Relaxed structures from a DFT study of interstitial Nb at the 1/2⟨111⟩ screw dislocation in Nb (Im-3m)

They can include metastable forms and reference structures, such as a clean host or a free molecule. Learned potentials proposed many of the starting structures, and made any amorphous part.

The defect in the dipole's cell (Nb406), relaxed in PBEsol with the first 198 atoms held:
406
Lattice="20.0833 -20.8592 1.4861 20.0833 20.8592 -1.4861 0 0 8.5031" pbc="T T T"
Nb 27.617 10.427 -0.593
Nb 15.645 8.146 -0.403
Nb 23.689 8.079 -0.38
Nb 23.69 12.772 -0.394
Nb 19.699 5.807 -0.261
Nb 19.711 10.424 -0.332
Nb 15.62 3.591 -0.241
Nb 6.013 5.881 -0.106
Nb 15.473 -1.025 0.122
Nb 10.142 3.651 0.221
Nb 4.822 -1.022 0.353
Nb 26.31 12.783 0.428
Nb 14.277 5.873 0.534
Nb 11.457 -8.085 0.644
Nb 11.462 -3.385 0.558
Nb 18.362 8.129 0.621
Nb 22.372 10.425 0.586
Nb 22.359 15.099 0.624
Nb 8.775 1.329 0.714
Nb 4.669 3.598 0.686
Nb 18.316 3.533 0.764
Nb 7.535 -5.726 0.917
Nb 14.212 1.311 0.86
Nb 18.139 -1.093 1.017
Nb 8.76 5.883 1.038
Nb 18.024 -5.757 1.225
Nb 3.562 -3.392 1.203
Nb 7.447 -1.036 1.178
Nb 22.016 -12.722 1.275
Nb 18.009 -10.43 1.293
Nb 14.088 -3.372 1.294
Nb 14.072 -8.076 1.438
Nb 25.001 10.426 1.438
Nb 3.401 1.272 1.47
Nb 12.898 3.611 1.486
Nb 24.991 15.132 1.475
Nb 17.003 5.857 1.586
Nb 21.045 8.102 1.573
Nb 21.047 12.747 1.558
Nb 10.149 -10.432 1.682
Nb 10.148 -5.739 1.67
Nb 10.145 -1.034 1.655
Nb 16.892 1.268 1.823
Nb 7.389 3.617 1.793
Nb 6.207 -3.37 2.03
Nb 16.736 -3.391 2.119
Nb 12.847 -1.041 2.131
Nb 20.678 -15.047 2.173
Nb 20.67 -10.429 2.211
Nb 11.53 5.879 2.225
Nb 27.617 10.427 2.242
Nb 16.691 -12.777 2.273
Nb 24.733 -12.705 2.3
Nb 16.692 -8.084 2.259
Nb 2.158 -1.094 2.29
Nb 12.761 -5.727 2.421
Nb 6.077 1.315 2.434
Nb 15.645 8.146 2.431
Nb 23.69 12.772 2.44
Nb 12.764 -10.432 2.472
Nb 23.689 8.079 2.455
Nb 19.711 10.424 2.502
Nb 11.511 1.324 2.578
Nb 15.62 3.591 2.593
Nb 19.699 5.807 2.573
Nb 8.84 -8.084 2.707
Nb 6.013 5.881 2.729
Nb 8.831 -3.384 2.768
Nb 15.473 -1.025 2.956
Nb 19.336 -8.107 3.14
Nb 10.142 3.651 3.055
Nb 23.371 -14.994 3.162
Nb 19.334 -12.752 3.156
Nb 15.388 -5.726 3.211
Nb 4.822 -1.022 3.187
Nb 15.38 -10.431 3.275
Nb 26.31 12.783 3.262
Nb 11.462 -3.385 3.392
Nb 14.277 5.873 3.369
Nb 22.372 10.425 3.42
Nb 11.457 -8.085 3.478
Nb 8.775 1.329 3.548
Nb 4.669 3.598 3.52
Nb 18.362 8.129 3.456
Nb 22.359 15.099 3.459
Nb 18.316 3.533 3.599
Nb 14.212 1.311 3.694
Nb 7.535 -5.726 3.752
Nb 18.139 -1.093 3.851
Nb 8.76 5.883 3.872
Nb 22.059 -17.322 4
Nb 3.562 -3.392 4.038
Nb 7.447 -1.036 4.012
Nb 22.016 -12.722 4.109
Nb 18.009 -10.43 4.128
Nb 18.024 -5.757 4.059
Nb 14.088 -3.372 4.128
Nb 14.072 -8.076 4.272
Nb 3.401 1.272 4.305
Nb 12.898 3.611 4.321
Nb 25.001 10.426 4.272
Nb 24.991 15.132 4.309
Nb 17.003 5.857 4.421
Nb 21.044 8.102 4.407
Nb 21.047 12.747 4.392
Nb 10.149 -10.432 4.517
Nb 10.148 -5.739 4.504
Nb 10.145 -1.034 4.489
Nb 7.389 3.617 4.627
Nb 16.892 1.268 4.657
Nb 6.207 -3.37 4.864
Nb 20.678 -15.047 5.007
Nb 20.67 -10.429 5.046
Nb 16.736 -3.391 4.953
Nb 12.847 -1.041 4.966
Nb 16.691 -12.777 5.107
Nb 24.733 -12.705 5.135
Nb 16.692 -8.084 5.093
Nb 2.158 -1.094 5.124
Nb 11.53 5.879 5.059
Nb 27.617 10.427 5.076
Nb 12.764 -10.432 5.306
Nb 12.761 -5.727 5.255
Nb 6.077 1.315 5.268
Nb 15.645 8.146 5.265
Nb 23.689 8.079 5.289
Nb 19.711 10.424 5.336
Nb 23.69 12.772 5.275
Nb 11.511 1.324 5.412
Nb 15.62 3.591 5.428
Nb 19.699 5.807 5.407
Nb 8.84 -8.084 5.541
Nb 8.831 -3.384 5.602
Nb 6.013 5.881 5.563
Nb 15.473 -1.025 5.79
Nb 10.142 3.651 5.89
Nb 23.371 -14.994 5.996
Nb 19.334 -12.752 5.99
Nb 19.336 -8.107 5.975
Nb 15.388 -5.726 6.045
Nb 4.822 -1.022 6.022
Nb 15.38 -10.431 6.11
Nb 26.31 12.783 6.096
Nb 11.462 -3.385 6.226
Nb 14.277 5.873 6.203
Nb 11.457 -8.085 6.313
Nb 18.362 8.129 6.29
Nb 22.372 10.425 6.254
Nb 22.359 15.099 6.293
Nb 8.775 1.329 6.382
Nb 18.316 3.533 6.433
Nb 4.669 3.598 6.355
Nb 14.212 1.311 6.529
Nb 7.535 -5.726 6.586
Nb 18.139 -1.093 6.686
Nb 8.76 5.883 6.706
Nb 22.059 -17.322 6.834
Nb 7.447 -1.036 6.847
Nb 22.016 -12.722 6.943
Nb 18.024 -5.757 6.894
Nb 3.562 -3.392 6.872
Nb 18.009 -10.43 6.962
Nb 14.088 -3.372 6.962
Nb 14.072 -8.075 7.106
Nb 3.401 1.272 7.139
Nb 25.001 10.426 7.107
Nb 24.991 15.132 7.143
Nb 12.898 3.611 7.155
Nb 21.045 8.102 7.242
Nb 21.047 12.747 7.226
Nb 10.148 -5.739 7.339
Nb 10.145 -1.034 7.324
Nb 17.003 5.857 7.255
Nb 10.149 -10.432 7.351
Nb 16.892 1.268 7.491
Nb 7.389 3.617 7.461
Nb 6.207 -3.37 7.699
Nb 20.678 -15.047 7.841
Nb 16.736 -3.391 7.787
Nb 12.847 -1.041 7.8
Nb 16.691 -12.777 7.942
Nb 20.67 -10.429 7.88
Nb 16.692 -8.084 7.927
Nb 11.53 5.879 7.894
Nb 24.733 -12.705 7.969
Nb 2.158 -1.094 7.958
Nb 12.764 -10.432 8.14
Nb 12.761 -5.727 8.089
Nb 6.077 1.315 8.103
Nb 11.511 1.324 8.247
Nb 8.84 -8.084 8.375
Nb 8.831 -3.384 8.437
Nb 23.371 -14.994 8.831
Nb 19.334 -12.752 8.824
Nb 19.336 -8.107 8.809
Nb 15.38 -10.431 8.944
Nb 15.388 -5.726 8.88
Nb 22.059 -17.322 9.669
Nb 20.991 17.396 -1.172
Nb 11.534 10.386 -0.648
Nb 15.675 12.685 -0.411
Nb 19.709 15.039 -0.287
Nb 19.564 1.177 -0.067
Nb 34.206 3.416 -0.123
Nb 19.582 19.67 -0.12
Nb 30.242 1.097 0.244
Nb 30.233 5.75 0.205
Nb 10.147 8.136 0.206
Nb 27.467 -3.66 0.343
Nb 37.018 -1.268 0.441
Nb 26.31 8.08 0.435
Nb 14.295 10.404 0.464
Nb 26.271 3.404 0.562
Nb 22.351 5.763 0.643
Nb 18.379 12.711 0.608
Nb 36.854 3.419 0.698
Nb 18.319 17.307 0.727
Nb 22.221 1.099 0.847
Nb 32.987 1.11 0.754
Nb 31.65 -5.994 0.856
Nb 26.106 -1.289 0.924
Nb 32.848 5.749 0.969
Nb 22.067 -3.549 1.102
Nb 35.722 -3.626 1.237
Nb 28.924 8.091 1.233
Nb 18.03 -15.093 1.263
Nb 22.005 -8.142 1.255
Nb 26.079 -5.91 1.334
Nb 28.919 3.418 1.306
Nb 12.91 8.143 1.347
Nb 12.928 12.652 1.33
Nb 26.088 -10.447 1.418
Nb 31.691 -1.266 1.425
Nb 14.071 -12.779 1.455
Nb 24.988 5.74 1.485
Nb 17.02 10.418 1.517
Nb 35.606 1.064 1.566
Nb 17.019 14.981 1.571
Nb 30.235 -8.233 1.676
Nb 30.241 -3.736 1.671
Nb 24.862 1.068 1.717
Nb 20.973 3.463 1.696
Nb 20.988 17.397 1.663
Nb 28.78 -1.258 1.861
Nb 20.801 -1.187 1.937
Nb 20.817 -19.681 2.01
Nb 34.394 -5.917 2.001
Nb 31.551 3.417 1.96
Nb 31.542 8.09 2.007
Nb 20.676 -5.815 2.134
Nb 24.752 -3.621 2.078
Nb 11.533 10.386 2.187
Nb 24.711 -8.167 2.274
Nb 27.619 5.749 2.284
Nb 34.363 -1.296 2.371
Nb 38.244 1.099 2.439
Nb 15.669 12.69 2.424
Nb 28.849 -10.471 2.53
Nb 28.826 -5.994 2.481
Nb 27.484 1.111 2.529
Nb 19.708 15.041 2.546
Nb 23.612 3.417 2.572
Nb 34.197 3.403 2.705
Nb 19.575 19.668 2.714
Nb 19.562 1.178 2.766
Nb 23.452 -1.264 2.859
Nb 33.011 -3.666 2.976
Nb 19.393 -3.461 3.006
Nb 30.231 1.092 3.036
Nb 30.235 5.75 3.047
Nb 10.148 8.139 3.041
Nb 19.406 -17.393 3.063
Nb 23.363 -5.869 3.119
Nb 27.423 -3.67 3.136
Nb 23.364 -10.431 3.2
Nb 15.395 -15.118 3.256
Nb 36.991 -1.278 3.281
Nb 26.31 8.08 3.272
Nb 14.293 10.409 3.295
Nb 27.469 -12.709 3.386
Nb 27.453 -8.204 3.369
Nb 26.264 3.416 3.39
Nb 18.377 12.712 3.441
Nb 36.843 3.408 3.53
Nb 22.35 5.763 3.48
Nb 32.981 1.101 3.561
Nb 18.322 17.306 3.562
Nb 31.657 -6.031 3.66
Nb 26.004 -1.264 3.725
Nb 22.212 1.106 3.683
Nb 32.847 5.741 3.804
Nb 22.06 -3.547 3.941
Nb 31.659 -1.259 3.983
Nb 18.028 -15.094 4.101
Nb 22.008 -8.137 4.089
Nb 35.703 -3.616 4.077
Nb 28.916 3.406 4.147
Nb 28.925 8.09 4.068
Nb 26.084 -5.9 4.178
Nb 30.17 -3.897 4.249
Nb 12.91 8.143 4.179
Nb 12.924 12.663 4.176
Nb 14.071 -12.778 4.291
Nb 26.092 -10.438 4.256
Nb 24.989 5.736 4.326
Nb 17.02 10.417 4.348
Nb 28.495 -1.156 4.425
Nb 35.596 1.04 4.4
Nb 17.025 14.987 4.401
Nb 30.228 -8.228 4.518
Nb 20.973 3.459 4.532
Nb 20.995 17.397 4.497
Nb 24.854 1.079 4.561
Nb 20.814 -19.683 4.843
Nb 34.383 -5.902 4.842
Nb 20.802 -1.187 4.774
Nb 31.539 3.394 4.796
Nb 31.542 8.089 4.842
Nb 24.757 -3.606 4.935
Nb 20.673 -5.811 4.967
Nb 11.533 10.389 5.021
Nb 24.716 -8.152 5.109
Nb 27.623 5.743 5.121
Nb 34.313 -1.3 5.173
Nb 28.825 -5.983 5.339
Nb 38.248 1.096 5.27
Nb 15.67 12.697 5.257
Nb 28.851 -10.467 5.366
Nb 27.479 1.127 5.383
Nb 23.617 3.41 5.413
Nb 19.711 15.043 5.383
Nb 34.194 3.395 5.541
Nb 19.582 19.672 5.546
Nb 19.559 1.177 5.602
Nb 23.472 -1.269 5.708
Nb 32.929 -3.612 5.799
Nb 19.389 -3.459 5.84
Nb 19.403 -17.398 5.895
Nb 23.362 -5.864 5.948
Nb 30.239 -2.034 5.902
Nb 30.235 0.995 5.89
Nb 30.234 5.751 5.877
Nb 10.147 8.139 5.876
Nb 23.362 -10.433 6.034
Nb 27.548 -3.607 6.025
Nb 15.394 -15.12 6.085
Nb 36.998 -1.273 6.093
Nb 26.31 8.081 6.106
Nb 14.29 10.413 6.129
Nb 27.468 -12.71 6.221
Nb 27.463 -8.19 6.195
Nb 26.275 3.396 6.229
Nb 22.352 5.762 6.315
Nb 18.377 12.715 6.277
Nb 32.993 1.127 6.399
Nb 36.848 3.409 6.36
Nb 18.327 17.308 6.391
Nb 31.649 -5.977 6.507
Nb 22.217 1.097 6.518
Nb 26.155 -1.293 6.624
Nb 32.844 5.742 6.635
Nb 22.064 -3.549 6.77
Nb 18.028 -15.095 6.932
Nb 22.009 -8.139 6.925
Nb 35.717 -3.612 6.882
Nb 28.924 8.089 6.902
Nb 26.09 -5.894 6.997
Nb 28.932 3.396 6.972
Nb 12.909 8.145 7.015
Nb 12.934 12.651 7
Nb 14.072 -12.779 7.124
Nb 26.09 -10.443 7.089
Nb 35.616 1.076 7.224
Nb 24.989 5.739 7.158
Nb 17.018 10.42 7.182
Nb 17.025 14.983 7.231
Nb 30.242 -8.224 7.339
Nb 31.985 -1.148 7.367
Nb 24.871 1.044 7.386
Nb 20.976 3.46 7.367
Nb 30.308 -3.867 7.599
Nb 20.809 -1.19 7.605
Nb 31.555 3.406 7.622
Nb 20.819 -19.683 7.678
Nb 34.39 -5.906 7.66
Nb 24.771 -3.609 7.741
Nb 31.541 8.088 7.676
Nb 20.678 -5.813 7.804
Nb 28.807 -1.24 7.803
Nb 24.718 -8.161 7.942
Nb 27.62 5.742 7.952
Nb 34.47 -1.268 8.074
Nb 38.254 1.106 8.105
Nb 28.85 -10.469 8.198
Nb 28.823 -6.021 8.183
Nb 27.488 1.108 8.223
Nb 23.621 3.408 8.242
Nb 23.477 -1.275 8.522
Nb 19.406 -17.397 8.73
Nb 33.053 -3.673 8.686
Nb 19.396 -3.459 8.675
Nb 23.37 -5.871 8.777
Nb 15.394 -15.123 8.918
Nb 23.363 -10.432 8.866
Nb 27.459 -8.199 9.04
Nb 27.468 -12.71 9.053

The defect in the perfect supercell (Nb217), relaxed in PBEsol with the first 30 atoms held:
217
Lattice="21.3781 0 -0.9448 12.0252 20.8283 0 0 0 8.5031" pbc="T T T"
Nb 8.017 9.257 0
Nb 12.025 11.571 0
Nb 24.05 13.886 0
Nb 20.042 16.2 0
Nb 10.689 9.257 0.945
Nb 6.681 11.571 0.945
Nb 18.706 13.886 0.945
Nb 9.353 6.943 1.89
Nb 9.353 11.571 1.89
Nb 21.378 13.886 1.89
Nb 8.017 9.257 2.834
Nb 12.025 11.571 2.834
Nb 24.05 13.886 2.834
Nb 20.042 16.2 2.834
Nb 10.689 9.257 3.779
Nb 6.681 11.571 3.779
Nb 18.706 13.886 3.779
Nb 9.353 6.943 4.724
Nb 9.353 11.571 4.724
Nb 21.378 13.886 4.724
Nb 8.017 9.257 5.669
Nb 12.025 11.571 5.669
Nb 24.05 13.886 5.669
Nb 20.042 16.2 5.669
Nb 10.689 9.257 6.614
Nb 6.681 11.571 6.614
Nb 18.706 13.886 6.614
Nb 9.353 6.943 7.558
Nb 9.353 11.571 7.558
Nb 21.378 13.886 7.558
Nb 20.607 3.316 -0.382
Nb 7.999 0.003 0.008
Nb 4.012 2.325 -0.012
Nb 12.012 2.324 0.029
Nb 8.02 4.622 -0.01
Nb 16.014 4.633 0.009
Nb 12.019 6.945 0.005
Nb 20.003 7.024 0.004
Nb 16.017 9.259 -0.012
Nb 24.077 9.307 0.007
Nb 20.035 11.598 -0.016
Nb 8.012 13.853 0.009
Nb 16.038 13.884 0.004
Nb 12.033 16.167 0.03
Nb 28.02 16.152 0
Nb 16.036 18.514 0.015
Nb 24.002 18.507 0.029
Nb 27.963 20.807 0.018
Nb 19.472 1.337 0.386
Nb 6.669 2.307 0.934
Nb 2.74 4.642 0.944
Nb 6.705 6.949 0.93
Nb 14.681 6.94 0.943
Nb 22.748 7.017 0.943
Nb 18.687 9.289 0.923
Nb 14.691 11.574 0.944
Nb 22.716 11.605 0.937
Nb 26.711 13.875 0.941
Nb 10.662 0.01 0.972
Nb 14.668 2.301 0.975
Nb 10.683 4.63 0.954
Nb 18.619 4.631 0.996
Nb 10.691 13.86 0.962
Nb 14.706 16.196 0.964
Nb 22.691 16.194 0.958
Nb 10.71 18.427 0.955
Nb 18.695 18.514 0.953
Nb 26.62 18.48 0.968
Nb 14.695 20.819 0.953
Nb 30.376 20.219 1.252
Nb 1.363 2.245 1.941
Nb 9.341 2.317 1.899
Nb 5.367 4.632 1.868
Nb 13.341 4.625 1.904
Nb 21.413 4.707 1.905
Nb 17.339 6.969 1.881
Nb 5.373 9.273 1.884
Nb 13.35 9.26 1.889
Nb 21.37 9.308 1.858
Nb 17.356 11.578 1.878
Nb 25.393 11.582 1.883
Nb 13.37 13.88 1.903
Nb 9.36 16.112 1.907
Nb 17.374 16.196 1.897
Nb 25.334 16.191 1.901
Nb 13.358 18.485 1.916
Nb 21.351 18.522 1.908
Nb 17.355 20.819 1.889
Nb 25.334 20.819 1.93
Nb 17.267 2.276 1.97
Nb 29.21 18.214 2.041
Nb 7.998 0.004 2.845
Nb 4.027 2.309 2.827
Nb 8.019 4.621 2.829
Nb 16.006 4.639 2.849
Nb 12.014 6.946 2.84
Nb 4.048 6.964 2.802
Nb 20.023 6.992 2.796
Nb 16.012 9.264 2.824
Nb 24.064 9.286 2.805
Nb 20.029 11.587 2.818
Nb 8.02 13.85 2.84
Nb 16.037 13.885 2.837
Nb 16.033 18.497 2.846
Nb 11.996 2.317 2.859
Nb 20.04 2.323 2.869
Nb 27.986 16.093 2.893
Nb 12.033 16.158 2.866
Nb 23.997 18.514 2.867
Nb 12.034 20.723 2.915
Nb 27.963 20.791 2.915
Nb 2.706 4.645 3.739
Nb 22.735 6.999 3.702
Nb 10.656 0.007 3.806
Nb 6.672 2.306 3.775
Nb 14.665 2.32 3.817
Nb 10.679 4.63 3.788
Nb 18.687 4.646 3.769
Nb 6.692 6.939 3.764
Nb 14.679 6.948 3.779
Nb 18.678 9.279 3.752
Nb 14.691 11.574 3.775
Nb 22.704 11.596 3.766
Nb 10.7 13.857 3.8
Nb 26.706 13.863 3.793
Nb 14.712 16.181 3.798
Nb 22.689 16.2 3.792
Nb 18.698 18.512 3.789
Nb 26.648 18.493 3.831
Nb 14.709 20.816 3.794
Nb 10.699 18.418 3.858
Nb 30.694 20.773 3.89
Nb 21.391 4.677 4.63
Nb 1.341 2.315 4.712
Nb 9.342 2.316 4.733
Nb 5.357 4.622 4.697
Nb 13.348 4.638 4.737
Nb 17.335 6.963 4.702
Nb 5.369 9.262 4.712
Nb 13.349 9.261 4.721
Nb 21.355 9.321 4.683
Nb 17.354 11.584 4.712
Nb 25.401 11.596 4.711
Nb 13.373 13.873 4.739
Nb 17.378 16.194 4.733
Nb 25.347 16.196 4.743
Nb 21.353 18.52 4.742
Nb 17.36 20.82 4.729
Nb 13.326 0.005 4.766
Nb 17.339 2.309 4.754
Nb 9.363 16.138 4.77
Nb 13.381 18.49 4.759
Nb 29.355 18.456 4.809
Nb 4.016 2.307 5.648
Nb 4.063 6.962 5.628
Nb 20.014 7.039 5.6
Nb 24.114 9.372 5.614
Nb 20.026 11.602 5.649
Nb 8.003 0.003 5.678
Nb 12.01 2.324 5.69
Nb 20.016 2.295 5.653
Nb 8.027 4.624 5.66
Nb 15.999 4.638 5.672
Nb 12.016 6.947 5.672
Nb 16.012 9.274 5.658
Nb 8.023 13.863 5.683
Nb 16.038 13.884 5.675
Nb 12.043 16.177 5.703
Nb 28.034 16.172 5.703
Nb 16.038 18.507 5.682
Nb 24.017 18.518 5.697
Nb 12.022 20.804 5.697
Nb 28 20.808 5.725
Nb 2.745 4.662 6.546
Nb 18.675 4.729 6.548
Nb 22.891 7.261 6.464
Nb 10.664 0.01 6.637
Nb 6.686 2.314 6.607
Nb 14.654 2.317 6.639
Nb 10.683 4.63 6.621
Nb 6.71 6.943 6.594
Nb 14.684 6.957 6.615
Nb 18.688 9.297 6.589
Nb 14.692 11.572 6.614
Nb 22.707 11.61 6.611
Nb 10.697 13.871 6.631
Nb 26.714 13.875 6.622
Nb 14.712 16.19 6.631
Nb 22.699 16.2 6.623
Nb 18.7 18.513 6.621
Nb 30.673 20.745 6.614
Nb 14.703 20.814 6.616
Nb 10.691 18.461 6.665
Nb 26.662 18.49 6.657
Nb 21.725 5.262 7.254
Nb 1.415 2.349 7.494
Nb 17.315 2.374 7.527
Nb 5.372 4.638 7.535
Nb 17.359 6.967 7.546
Nb 21.359 9.348 7.548
Nb 17.358 11.576 7.548
Nb 5.342 0.005 7.562
Nb 9.342 2.316 7.567
Nb 13.354 4.639 7.577
Nb 5.382 9.268 7.555
Nb 13.353 9.259 7.558
Nb 25.396 11.583 7.566
Nb 13.371 13.878 7.573
Nb 9.349 16.148 7.596
Nb 17.378 16.195 7.565
Nb 25.343 16.185 7.572
Nb 29.341 18.438 7.572
Nb 13.377 18.484 7.581
Nb 21.355 18.52 7.574
Nb 25.341 20.823 7.596
Nb 4.091 6.975 8.493
Nb 12.088 20.816 8.47

The defect in the perfect supercell (Nb217), relaxed in PBEsol with the first 36 atoms held:
217
Lattice="21.3781 0 -0.9448 12.0252 20.8283 0 0 0 8.5031" pbc="T T T"
Nb 8.017 9.257 0
Nb 12.025 11.571 0
Nb 24.05 13.886 0
Nb 20.042 16.2 0
Nb 10.689 9.257 0.945
Nb 6.681 11.571 0.945
Nb 18.706 13.886 0.945
Nb 22.714 16.2 0.945
Nb 9.353 6.943 1.89
Nb 9.353 11.571 1.89
Nb 21.378 13.886 1.89
Nb 21.378 18.514 1.89
Nb 8.017 9.257 2.834
Nb 12.025 11.571 2.834
Nb 24.05 13.886 2.834
Nb 20.042 16.2 2.834
Nb 10.689 9.257 3.779
Nb 6.681 11.571 3.779
Nb 18.706 13.886 3.779
Nb 22.714 16.2 3.779
Nb 9.353 6.943 4.724
Nb 9.353 11.571 4.724
Nb 21.378 13.886 4.724
Nb 21.378 18.514 4.724
Nb 8.017 9.257 5.669
Nb 12.025 11.571 5.669
Nb 24.05 13.886 5.669
Nb 20.042 16.2 5.669
Nb 10.689 9.257 6.614
Nb 6.681 11.571 6.614
Nb 18.706 13.886 6.614
Nb 22.714 16.2 6.614
Nb 9.353 6.943 7.558
Nb 9.353 11.571 7.558
Nb 21.378 13.886 7.558
Nb 21.378 18.514 7.558
Nb 25.403 6.976 -0.925
Nb 18.914 2.316 -0.386
Nb 4.095 2.32 -0.002
Nb 11.974 2.312 0.007
Nb 8.035 4.65 0.006
Nb 15.975 4.698 -0.001
Nb 12.013 6.965 -0.016
Nb 20.042 6.959 -0.006
Nb 16.043 9.269 -0.016
Nb 24.042 9.271 0.015
Nb 20.041 11.576 -0.002
Nb 8.02 13.877 0
Nb 16.031 13.88 0.004
Nb 12.013 16.192 0.007
Nb 28.067 16.185 -0.015
Nb 16.046 18.483 0.022
Nb 24.036 18.493 -0.014
Nb 20.057 20.807 0.004
Nb 27.999 20.754 0.003
Nb 21.188 2.316 0.394
Nb 6.735 2.317 0.937
Nb 14.613 2.309 0.945
Nb 10.677 4.65 0.94
Nb 2.729 4.702 0.94
Nb 14.685 6.974 0.922
Nb 18.718 9.266 0.937
Nb 14.7 11.578 0.94
Nb 22.712 11.579 0.944
Nb 10.69 13.881 0.947
Nb 26.723 13.877 0.94
Nb 10.688 18.499 0.949
Nb 26.706 18.481 0.924
Nb 14.755 20.759 0.943
Nb 22.698 20.807 0.939
Nb 18.733 4.693 0.981
Nb 6.696 6.964 0.959
Nb 22.731 6.963 0.955
Nb 26.721 9.271 0.957
Nb 14.687 16.189 0.96
Nb 18.718 18.492 0.96
Nb 30.755 20.759 0.985
Nb 9.362 2.315 1.877
Nb 17.275 2.307 1.901
Nb 5.412 4.694 1.894
Nb 13.327 4.66 1.863
Nb 17.362 6.975 1.873
Nb 13.364 9.275 1.881
Nb 21.387 9.272 1.893
Nb 17.374 11.579 1.886
Nb 25.385 11.58 1.892
Nb 13.359 13.883 1.892
Nb 9.363 16.188 1.882
Nb 17.367 16.185 1.902
Nb 25.39 16.181 1.883
Nb 13.378 18.497 1.908
Nb 29.384 18.477 1.878
Nb 17.437 20.767 1.897
Nb 25.351 20.795 1.864
Nb 21.452 4.692 1.955
Nb 2.063 2.313 2.17
Nb 11.998 2.314 2.807
Nb 8.045 4.66 2.834
Nb 15.998 4.657 2.794
Nb 12.027 6.964 2.821
Nb 20.039 6.967 2.836
Nb 16.042 9.274 2.825
Nb 24.053 9.284 2.845
Nb 20.043 11.583 2.835
Nb 8.019 13.873 2.832
Nb 16.031 13.882 2.835
Nb 12.032 16.186 2.84
Nb 28.067 16.179 2.827
Nb 24.051 18.492 2.824
Nb 20.068 20.798 2.835
Nb 28.023 20.795 2.795
Nb 20.011 2.311 2.863
Nb 4.029 6.979 2.856
Nb 16.054 18.481 2.86
Nb 12.099 20.763 2.904
Nb 4.37 2.317 2.976
Nb 14.64 2.313 3.707
Nb 6.808 2.315 3.826
Nb 18.69 4.639 3.76
Nb 2.74 4.686 3.843
Nb 10.687 4.656 3.769
Nb 6.692 6.976 3.795
Nb 14.697 6.973 3.754
Nb 22.715 6.972 3.799
Nb 18.713 9.269 3.775
Nb 26.724 9.28 3.789
Nb 14.698 11.579 3.772
Nb 22.711 11.585 3.782
Nb 10.69 13.875 3.781
Nb 26.725 13.878 3.773
Nb 14.702 16.177 3.794
Nb 10.685 18.487 3.785
Nb 18.717 18.482 3.797
Nb 26.722 18.481 3.757
Nb 14.766 20.769 3.846
Nb 22.71 20.804 3.77
Nb 30.718 20.815 3.76
Nb 17.317 2.314 4.635
Nb 9.356 2.314 4.724
Nb 21.388 4.64 4.74
Nb 13.324 4.676 4.689
Nb 17.367 6.973 4.699
Nb 25.387 6.976 4.746
Nb 13.358 9.279 4.71
Nb 21.375 9.27 4.726
Nb 17.372 11.58 4.719
Nb 25.384 11.579 4.729
Nb 13.359 13.878 4.729
Nb 9.357 16.187 4.721
Nb 17.372 16.178 4.738
Nb 25.385 16.177 4.713
Nb 13.364 18.485 4.748
Nb 29.395 18.484 4.703
Nb 25.349 20.783 4.69
Nb 1.385 2.314 4.808
Nb 5.384 4.675 4.758
Nb 17.408 20.781 4.76
Nb 11.907 2.314 5.623
Nb 20.065 2.317 5.639
Nb 15.966 4.687 5.602
Nb 27.991 20.771 5.605
Nb 4.067 2.315 5.742
Nb 8.023 4.654 5.678
Nb 12.014 6.975 5.651
Nb 20.045 6.97 5.66
Nb 16.029 9.281 5.653
Nb 24.042 9.277 5.675
Nb 20.041 11.582 5.666
Nb 8.02 13.872 5.666
Nb 16.033 13.879 5.676
Nb 12.019 16.189 5.672
Nb 28.056 16.173 5.657
Nb 16.034 18.484 5.694
Nb 24.039 18.482 5.653
Nb 12.039 20.819 5.685
Nb 20.046 20.801 5.679
Nb 14.351 2.312 6.478
Nb 18.631 4.694 6.542
Nb 30.656 20.765 6.547
Nb 6.71 2.315 6.641
Nb 10.665 4.658 6.612
Nb 6.68 6.965 6.624
Nb 14.678 6.977 6.587
Nb 22.724 6.979 6.623
Nb 18.699 9.272 6.606
Nb 26.719 9.276 6.62
Nb 14.7 11.576 6.612
Nb 22.713 11.584 6.615
Nb 10.689 13.874 6.612
Nb 26.724 13.877 6.611
Nb 14.689 16.184 6.622
Nb 10.692 18.491 6.61
Nb 18.704 18.493 6.627
Nb 26.702 18.477 6.591
Nb 22.688 20.798 6.613
Nb 2.706 4.66 6.652
Nb 14.732 20.802 6.652
Nb 16.663 2.313 7.28
Nb 1.429 2.322 7.545
Nb 21.349 4.699 7.514
Nb 17.352 6.961 7.539
Nb 13.364 9.272 7.546
Nb 25.388 16.185 7.546
Nb 29.378 18.493 7.546
Nb 9.347 2.313 7.569
Nb 5.38 4.662 7.584
Nb 13.296 4.689 7.55
Nb 21.368 9.269 7.564
Nb 17.373 11.575 7.556
Nb 25.386 11.579 7.563
Nb 13.357 13.878 7.561
Nb 9.345 16.184 7.553
Nb 17.366 16.182 7.567
Nb 13.368 18.483 7.573
Nb 17.405 20.797 7.585
Nb 25.321 20.764 7.552
Nb 11.994 20.766 8.464
